Calculated properties

orthorhombic HgIBr in Cmc2₁, #36, wavelength: 355, thickness: 2000, diameter: 50, bias: 3, gap: HSE06, bands: semilocal / HSE06, with r²SCAN's spin-orbit correction / computed band gap in the photodiode 2.64 eV
rhombohedral CdGaAsS in R3m, #160, wavelength: 530, thickness: 600, diameter: 10, bias: 0.5, gap: HSE06, bands: semilocal, electron mobility: 1200, hole mobility: 31 / HSE06, with r²SCAN's spin-orbit correction (remark: with an input set by hand) / computed band gap in the photodiode 1.38 eV
monoclinic In₂Si₂O₇ in P2₁/c, #14, wavelength: 248, thickness: 2000, diameter: 80, bias: 5, gap: HSE06, bands: semilocal / HSE06, with r²SCAN's spin-orbit correction / computed band gap in the photodiode 4.73 eV
La3Ga5O12 in Pm / HSE06, with r²SCAN's spin-orbit correction / computed band gap in the photodiode 4.49 eV
h-MgO in P6₃/mmc, #194, wavelength: 213, thickness: 1000, diameter: 30, bias: 2, gap: HSE06, bands: semilocal / HSE06, without spin-orbit coupling / computed band gap in the photodiode 5.05 eV
GaAs, wavelength: 850, thickness: 600, diameter: 5, bias: 1.2, gap: G0W0, bands: hse06 / G0W0 from r²SCAN, with r²SCAN's spin-orbit correction / computed band gap in the photodiode 1.37 eV
BaZrO3 in I4/mcm, wavelength: 193, thickness: 2000, diameter: 80, bias: 5, gap: HSE06, bands: semilocal / HSE06, with r²SCAN's spin-orbit correction / computed band gap in the photodiode 4.69 eV
orthorhombic MgZnGe₂As₄ in P222₁, #17 / HSE06, with r²SCAN's spin-orbit correction / computed band gap in the photodiode 1.18 eV
rhombohedral GeSe, wavelength: 670, thickness: 2500, diameter: 30, bias: 5, gap: HSE06, bands: semilocal / HSE06, with r²SCAN's spin-orbit correction / computed band gap in the photodiode 0.60 eV
orthorhombic HgZn₂Te₃ in Imm2, #44, wavelength: 670, thickness: 2500, diameter: 30, bias: 5, gap: HSE06, bands: semilocal / HSE06, with r²SCAN's spin-orbit correction / computed band gap in the photodiode 1.04 eV
rhombohedral Ca₂AsI in R3̄m, #166 / HSE06, with r²SCAN's spin-orbit correction / computed band gap in the photodiode 2.09 eV
trigonal CaAs₂O₆ in P3̄1m, #162, wavelength: 200, thickness: 2000, diameter: 80, bias: 5, gap: HSE06, bands: semilocal / HSE06, with r²SCAN's spin-orbit correction / computed band gap in the photodiode 5.71 eV
triclinic SnSiO₄ in P1̄, #2, wavelength: 248, thickness: 2000, diameter: 80, bias: 5, gap: HSE06, bands: semilocal / HSE06, with r²SCAN's spin-orbit correction / computed band gap in the photodiode 3.35 eV
trigonal KNaZn₂As₂ in P3̄m1, #164, wavelength: 630, thickness: 600, diameter: 10, bias: 0.5, gap: HSE06, bands: semilocal / HSE06, with r²SCAN's spin-orbit correction / computed band gap in the photodiode 1.22 eV
tetragonal BaCd₂Zn₂Se₄S in P4̄m2, #115, wavelength: 355, thickness: 2000, diameter: 80, bias: 5, gap: HSE06, bands: semilocal / HSE06, with r²SCAN's spin-orbit correction / computed band gap in the photodiode 2.23 eV
triclinic Ge₅Si₁₁ in P1, #1 / HSE06, with r²SCAN's spin-orbit correction / computed band gap in the photodiode 1.04 eV
GaAlN2 in P3m1 / HSE06, with r²SCAN's spin-orbit correction / computed band gap in the photodiode 4.25 eV
Hg4ZnBr10 in R-3m, wavelength: 355, thickness: 2000, diameter: 50, bias: 3, gap: HSE06, bands: semilocal, shift: 0.22 / HSE06, with r²SCAN's spin-orbit correction and a shift set by hand (remark: with an input set by hand) / computed band gap in the photodiode 2.85 eV
trigonal Ge₃Si in P3m1, #156, wavelength: 940, thickness: 600, diameter: 5, bias: 1.2, gap: G0W0, bands: hse06 / G0W0 from r²SCAN, with r²SCAN's spin-orbit correction / computed band gap in the photodiode 0.66 eV
W2P4TeSe3 in Pm, wavelength: 630, thickness: 500, diameter: 5, bias: 0, gap: HSE06, bands: semilocal / HSE06, with r²SCAN's spin-orbit correction / computed band gap in the photodiode 0.92 eV
AgMg2AlTe4 in I-4, wavelength: 355, thickness: 2000, diameter: 80, bias: 5, gap: HSE06, bands: semilocal / HSE06, with r²SCAN's spin-orbit correction / computed band gap in the photodiode 2.31 eV
pyrochlore La₂Sn₂O₇, wavelength: 213, thickness: 1200, diameter: 40, bias: 3, gap: HSE06, bands: semilocal / HSE06, with r²SCAN's spin-orbit correction / computed band gap in the photodiode 4.47 eV
monoclinic Cd₂Ge₂AsP₃ in C2, #5, wavelength: 670, thickness: 2000, diameter: 20, bias: 3, gap: HSE06, bands: semilocal, shift: 0.24 / HSE06, with r²SCAN's spin-orbit correction and a shift set by hand (remark: with an input set by hand) / computed band gap in the photodiode 1.58 eV
orthorhombic AlN in Pbam, #55, wavelength: 193, thickness: 2000, diameter: 80, bias: 5, gap: HSE06, bands: semilocal, hole mobility: 30, shift: 0.49 / HSE06, with a shift set by hand (remark: with an input set by hand) / computed band gap in the photodiode 5.95 eV